First-principles data

Crystal & Space group & Case & Theory & Remark & Result \\
\hline
ScSbSeTe2 & - & sheet, two layers, parallel, Se over Sc & PBE+D3(BJ) & doubtful & electron affinity (EA) 5.3 eV \\
NbCr2RuN2 & P4mm, tetragonal & - & r2SCAN & doubtful: it includes the strain energy of another functional's geometry & ΔE_f -0.3 eV/atom \\
indium(II) sulfide (InS) & - & free-standing 2D crystal, bilayer, parallel stacking, S over S & LDA & - & electron affinity (EA) 5.1 eV \\
AgPb & P4/mmm, tetragonal & 1:1 superlattice & PBE & - & average DOS within approximately ±0.4 eV of the Fermi level 0.349 states/eV per atom; direction-averaged Drude plasma frequency 7.622 eV; ab-plane unscreened plasma frequency 7.580 eV; free-carrier plasma energy in the c direction 7.707 eV; ρ × λ (directional average) 10.91 10⁻¹⁶ Ω m²; (ρλ)_ab 11.09 10⁻¹⁶ Ω m² \\
GeBi2Te4 & - & free-standing 2D crystal & HSE06@PBE & - & computed band gap E_g 1.4 eV \\
Co2NiPtGe2Si2 & Pmm2, orthorhombic & 1:1 superlattice & PBE & doubtful: it includes the strain energy of another functional's geometry & ΔE_f -0.3 eV/atom \\
NbMoAs2 & P2_1/m, monoclinic & - & PBE & - & average DOS within approximately ±0.4 eV of the Fermi level 0.567 states/eV per atom \\
silver gallate (AgGaO2) & P3m1, trigonal & - & PBEsol & - & ΔE_f -1.0 eV/atom \\
CdHgZn2Se2Te2 & Pm, monoclinic & 1:1 superlattice & PBEsol & doubtful: the gap is so narrow that the bands may be crossed or inverted & computed band gap E_g 0.1 eV \\
CrFeC2 & P-6m2, hexagonal & - & r2SCAN & - & net magnetization 0.9 μB per atom \\
Pd4SnPbGe2 & Pm & 1 + 1 superlattice & r2SCAN & - & volume 18 Å^3/atom \\
PdNiGeSi & Pm & - & LDA & doubtful: it includes the strain energy of another functional's geometry & ΔE_f -0.5 eV/atom \\
gallium monoselenide (GaSe) & - & free-standing 2D crystal, bilayer, 0° twist, Se at the hollow site & revPBE+D3(BJ) & - & electron affinity (EA) 3.7 eV \\
InMgSiN3 & Cc, monoclinic & - & r2SCAN & - & volume 12 Å^3/atom \\
KTlTeCl6 & R-3m & 2 + 2 superlattice & PBEsol & - & m_h* (harmonic average over directions) 1.939 m₀ \\
MoSe2 & - & sheet, two layers, parallel, Se over Se & PBE+SOC & - & IP 5.2 eV \\
Ru2Co2Zn2SiGe & P-4m2, tetragonal & 1:1 superlattice & SevenNet-l3i5 (machine-learned potential) & - & ΔE_f -0.2 eV/atom \\
BiSbSe3 & - & sheet, two layers, turned 180°, Se over a deeper Se & r²SCAN+D3(BJ) & - & unit-cell parameter a 4.073 Å; avg. NN distance r_NN 2.855 Å; vertical distance between the top and bottom atoms 16.74 Å; distance between the centres of the two layers 9.807 Å \\
Mg3In3Ge2 & Pm, monoclinic & - & PBE & - & average DOS within approximately ±0.4 eV of the Fermi level 0.380 states/eV per atom \\
CuAu-ordered GaAs0.5P0.5 & - & - & PBE & - & m_h* (harmonic average over directions) 0.121 m₀ \\
GaS & - & sheet, two layers, parallel, S over Ga & vdW-DF-cx & - & computed direct gap E_g,dir 2.111 eV \\
In2B2N2SbAs & R3m, rhombohedral & 1:1 superlattice & PBEsol & - & volume 16 Å^3/atom \\
ordered In0.5Ga0.5Se & - & free-standing 2D crystal, two monolayers in the same orientation, selenium above indium & PBE+D3(BJ) & - & bilayer binding energy 0.298 J/m2 \\
WVO4 & Pnc2 & - & SCAN & - & average DOS within approximately ±0.4 eV of the Fermi level 0.365 states/eV per atom; spin polarization near the Fermi level 69.44 %; maximum local spin moment 2.087 μ_B \\
AlGaSb2 & P-4m2 & - & PBE & - & ΔE_f -0.2 eV/atom \\
Ge2Sb2S5 & - & free-standing 2D crystal & r²SCAN+rVV10 & - & unit-cell parameter a 3.844 Å; avg. NN distance r_NN 2.668 Å; vertical distance between the top and bottom atoms 12.71 Å \\
ordered Mo3Si0.5Ge0.5 & F4_132, cubic & 2:2 superlattice & PBEsol & - & average DOS within approximately ±0.4 eV of the Fermi level 0.444 states/eV per atom \\
Na2Ag2TeSe & P4mm, tetragonal & 1:1 superlattice & HSE06 & - & computed band gap E_g 1.0 eV \\
Li2Cu2TiS4 & Cm & 2 + 2 superlattice & PBE & - & average nearest-neighbor distance around Cu (CN = 4) 2.368 Å; average nearest-neighbor distance around Li (CN = 4) 2.466 Å \\
AlGaNP & Pm, monoclinic & 1:1 superlattice & PET-MAD-S 1.6 (machine-learned potential) & - & ΔE_f -0.6 eV/atom \\
ScSbTe3 & - & free-standing 2D crystal, bilayer, 180° twist, Te above subsurface Te & HSE06 & doubtful: the step to a band edge, which was taken from another method's bands, may not hold here & computed band gap E_g 0.3 eV \\
copper indium oxide (CuInO2) & P3m1, trigonal & - & PBE & - & unit-cell parameter a 3.477 Å; unit cell dimension c 5.496 Å; mass per unit volume 6.072 g cm⁻³; avg. NN distance r_NN 2.086 Å; average nearest-neighbor distance around In (CN = 4) 2.142 Å \\